Calculated properties

## reaction Ir(C2H4)2(acac)* → Ir(C2H4)2* + acac* on Ir(111) precovered with 7.4 Si per nm², 1.61 nm² cell, acac: acetylacetonate
rev-vdW-DF2 results
Ir-O distance in the transition state (breaking bond): 2.40 Å
magnitude of the transition state's imaginary frequency (rigid slab): 83 cm-1
net Bader charge on the adsorbate in the transition state: -2.35 e
zero-point correction to the forward barrier: -0.01 eV